First-principles data

optB86b-vdW gives PbGe3Te8 (P422) (remark: doubtful: it includes the strain energy of another functional's geometry) a ΔH_mix relative to PbTe2 (I4/mcm) and GeTe2 (I4/mcm) of 6.882 meV atom⁻¹.